(110)-oriented inverse Heusler CoFe₂Si surface, 3.9 Å film | PBEsol+SOC (remark: doubtful: it includes the strain energy of another functional's geometry) | specific surface energy: 2.61 J m⁻²